Formula  Space group  Theory  Calculated band gap [eV]
Zn3Se2Te  Imm2, #44  HSE06 hybrid DFT  2.07